r2SCAN on r2SCAN+rVV10 geometries run on clean amorphous InGaZnO4 (remark: one small patch, and a learned potential made the glass) finished: optical dielectric constant ε_∞ at the center of a thin slab, perpendicular to the surface = 4.2
DD-PBE0 on HSE06 geometries run on α-alumina in #167, interstitial iron, charge +1, spin 3/2, about Ci symmetry, nucleus: Al with 6 O at 1.84 to 1.97 Å, 3.68 Å from the atom with the most spin, mean of 2 alike finished: atomic spin population (Voronoi partitioning) = 0.002 electrons
r2SCAN run on silicon-doped wurtzite AlN (6.25% of the cation sites) with 2.08% compensating cation vacancies, (0001) film, -3% epitaxial strain, one Al44Si3N48 SQS supercell (remark: the same calculation in r2SCAN+rVV10 missed its lab check) finished: k_t^2 = 2.7 %
DD-r2SCAN run on alpha-quartz silica, interstitial iridium, total magnetization (μB): 0 for q = +3, 1 for q = +2, metastable minimum for q = +2 (remark: a lower electronic state was found; an unsure charge correction; such values missed their lab check) finished: vertical emission energy for radiative electron capture at charge state +3 = 7.08 eV, optical ionization energy (vertical) for hole detrapping from charge +3 = 3.50 eV
r2SCAN run on Si (silicon) in #227, ordered substitutional alloy with Sb occupying 1/16 of the Si sites, neutral Si15Sb supercell, space group F-43m, uniaxial tension along [111], all other stress components relaxed finished: transverse strain along [1-10] at 15% tensile strain = -2.0 %, transverse strain along [1-10] at 16.2% tensile strain = -2.0 %, transverse strain along [1-10] at 17.5% tensile strain = -2.0 %, transverse strain along [1-10] at 20% tensile strain = -2.0 %
PBEsol on r2SCAN+rVV10 geometries run on polar o-phase (Pca21) ZrO2 (111) layer between two grounded Mo (111) contacts, t = 6 cation planes, Mo (bcc) strained to film, abrupt, single-domain, P relative to Fm-3m fluorite (remark: not checked against measurements; the electrode is strained by up to 6.8%) finished: electric field across the film thickness (negative when opposing the polarisation) = 1.9 MV/cm
r2SCAN+rVV10 run on H-terminated Ge(100)-(2×1) (one H per dimer atom), band of the Ge-H stretch of GeH bonded to three Ge (5 modes per cell) at the reacting site before the step Ge-H* + Hf(NEtMe)4 → Ge-Hf(NEtMe)3* + HNEtMe, 1.3 nm² supercell finished: minimum harmonic wavenumber among the band's modes = 2053 1/cm, harmonic frequency ω of the band's highest-frequency mode = 2065 1/cm, harmonic wavenumber ν̃ probed by a surface-normal electric field = 2065 1/cm, harmonic frequency ω as probed by a surface-parallel IR field = 2055 1/cm
r2SCAN run on amorphous indium gallium oxide with an atomic In:Ga ratio of 1:1, Ga atom (bonded to 4 O; 2.92 Å from the defect) at interstitial H (charge -1; as a hydroxyl; nearest metals Ga at 2.4 Å, In at 2.6 Å, Ga at 2.9 Å, Ga at 3.0 Å and Ga at 3.1 Å) (remark: not checked against measurements; a learned potential made the glass; metals trap two of the electrons, and in HSE06 such forms are almost never as stable as charge +1; includes a lasting rearrangement of the glass; without the cell's charged background, about 0.2 eV higher per unit of positive charge; with the core hole its sign may differ) finished: initial-state ΔBE(Ga 1s) vs. the Ga mean in the defect-free film = 0.10 eV, initial-state ΔBE(Ga 1s) vs. the same atom without the defect = 0.04 eV
RPBE run on the Mo vacancy on Mo/Si-terminated A15 Mo3Si(211), ideal cut, lowest-energy termination (remark: the same calculation in r2SCAN missed its lab check on pure metals' adatoms; a lower path may exist; this ideal face wouldn't be stable in equilibrium) finished: energy barrier to migration parallel to [01-1] = 2.62 eV, activation energy for diffusion along [01-1] (formation + migration), stoichiometric crystal at 300 °C = 3.12 eV
PBE0-D3(BJ) run on the gas-phase reaction SiMe2(OMe)2 + H2O → SiMe2(OH)(OMe) + MeOH finished: modulus of the imaginary harmonic frequency of the transition structure = 521 1/cm, breaking O-H bond length in the transition state = 1.355 Å, breaking Si-O bond length in the transition state = 1.877 Å, forming O-H bond length in the transition state = 1.080 Å, forming Si-O bond length in the transition state = 1.930 Å
harmonic transition-state theory on RPBE//rev-vdW-DF2 run on the reaction CH2CHC* → CHCHC* + H* on Si-terminated C49-TiSi2(021) (axes a < c < b) finished: log10 of the rate constant of the forward reaction in s⁻¹ at 200 °C = 3.1, log10 of the rate constant of the forward reaction in s⁻¹ at 300 °C = 4.8, log10 of the rate constant of the forward reaction in s⁻¹ at 400 °C = 6.0, base-10 logarithm of the per-site reverse rate constant in s⁻¹ at 300 °C and unit coverages = 2.9
transition-state theory on r2SCAN+rVV10 run on pristine Cu(111), reaction AlMe3 → AlMe2* + Me* (AlMe3 = trimethylaluminium) at a full inhibitor layer of acetic acid (bound by AcOH → C2H3O2* + ½ H2; 6.7 per nm²), cell footprint 1.48 nm², gas pressure set to 10 Pa (remark: not checked against measurements; from a constrained structure, not a true saddle; the inhibitors move aside, over an unknown barrier; with estimated vibrations) finished: E_a(from adsorbed state, 250 °C) in the Arrhenius rate law = 0.19 eV, lg(A/s⁻¹) for the forward reaction of the adsorbed reactant, T = 250 °C = 11.6, log10 of the surface reaction rate constant relative to the adsorbed state, k in s⁻¹, T = 250 °C = 9.8, log10 of the back-reaction rate constant in s⁻¹ at 250 °C = -2.6, log10 of the probability of reaction per gas-surface collision at 250 °C = -3.6
LAK + defect scattering theory run on CuAl in C2/m, Si on Al's site, the 4i Al site whose nearest neighbor is Cu at 2.43 Å, cell with β = 125° (remark: not checked against measurements) finished: direction-averaged residual resistivity per atomic percent in the dilute limit = 2.06 μΩ cm per at.%
rev-vdW-DF2 run on the reaction TiH(N(CH3)2)2Cl* + H* → Ti(N(CH3)2)2Cl* + H2* on Al-terminated Al3Ti(110) (remark: the saddle is only one stage's, and another may be higher; DFT didn't follow the whole path) finished: Ti-H bond length in the transition state (breaking bond) = 1.83 Å, H–H distance at the transition state (forming bond) = 1.13 Å, absolute value of the transition-state imaginary frequency, frozen slab = 772 1/cm, Bader charge on the adsorbate in the transition state (net) = -1.58 e, zero-point energy contribution to the forward activation barrier = -0.03 eV
PBEsol ΔSCF on HSE06 geometries run on SiO2 on InGaZnO4 (both amorphous, model 2), O atom (bonded to 2 Si at 1.60 Å with an angle of 166°; 1.3 Å into the amorphous SiO2 from the interface) in a stack (remark: atoms' shifts narrowly missed their lab check; one small model of the interface; includes this model's interface dipole) finished: core-level shift (CLS) of O 1s from its mean binding energy at interior sites of the amorphous InGaZnO4 = 1.78 eV, initial-state ΔBE(O 1s) vs. mean line in the a-InGaZnO4 interior = 0.07 eV, O 1s final-state shift vs. the mean BE inside the a-InGaZnO4 layer = 1.71 eV
r2SCAN with HSE06 band edges run on o-hafnium oxide in #29, interstitial copper (remark: a lower state may be missing; the carriers may be the host's own; a charge may not be stable; a further charge may be stable) finished: highest stable defect charge state = 3 e